Compound  Case  Theory  Remark  Result
clean Ge(111)-2×2 adatom surface  reaction H2S(g) → SH* + H* (dissociative adsorption; SH goes to the Ge adatom and H to the Ge rest atom) at an adatom and the nearest rest atom (bare Ge and bare Ge), 1.66 nm² cell  RPBE//r²SCAN+rVV10  not checked against measurements  E_ads before reaction (negative = bound) 0.09 eV; reaction energy from separated reactants to product -0.66 eV
hydroxylated (101) face of α-cristobalite (SiO2) bearing 4.9 Q³ silanols per nm²  etch step (*O)3SiF + HF(g) → (*O)2SiF2 + *OH (HF breaking the Si-O back bond; biaxially strained by +2%), 1.70 nm² cell  HSE06-D3(BJ)//r²SCAN+rVV10 with a ωB97M-V cluster correction  not checked against measurements  adsorption energy E_ads before reaction (negative = exothermic) -0.71 eV; product energy relative to the separated reactants -0.07 eV
(2×1) Si(100) with one hydrogen atom chemisorbed on each atom of the surface dimers  etch step (*Si)2(*SiH)Si• + SF6(g) → (*Si)2(*SiH)SiF + SF5(g) (the dangling bond taking F from SF6), 1.18 nm² cell  HSE06-D3(BJ)//r²SCAN+rVV10  not checked against measurements  adsorption energy E_ads before reaction (negative = exothermic) -0.24 eV; E_rxn (non-interacting products minus non-interacting reactants) -1.36 eV; reaction energy from separated reactants to adsorbed products -1.63 eV; desorption energy of the gas-phase product 0.27 eV